[PET-MAD-S 1.6 (machine-learned potential)] MgPo (space group F-43m): polycrystalline shear modulus in the Voigt-Reuss-Hill approximation = 11.35 GPa, modulus of elasticity (Hill average) = 30.34 GPa, C11 = 40.48 GPa, C12 = 26.19 GPa, C44 = 15.47 GPa, VRH Poisson's ratio = 0.337
[PET-OMat-S (machine-learned potential)] NbNiPt2 (space group I-4m2): polycrystalline shear modulus in the Voigt-Reuss-Hill approximation = 87.97 GPa, modulus of elasticity (Hill average) = 234.2 GPa, C11 = 306.7 GPa, C12 = 204.7 GPa, C13 = 184.9 GPa, C33 = 319.7 GPa
[MACE-MPA-0 (machine-learned potential)] BiCd2O6Sc (space group R3): polycrystalline shear modulus in the Voigt-Reuss-Hill approximation = 55.48 GPa, modulus of elasticity (Hill average) = 147.0 GPa, C11 = 235.7 GPa, C12 = 123.6 GPa, C13 = 97.57 GPa, C33 = 172.6 GPa
[MACE-MPA-0 (machine-learned potential)] CoCuRuTi (space group F-43m): polycrystalline shear modulus in the Voigt-Reuss-Hill approximation = 52.53 GPa, modulus of elasticity (Hill average) = 143.4 GPa, C11 = 216.1 GPa, C12 = 158.4 GPa, C44 = 78.42 GPa, VRH Poisson's ratio = 0.365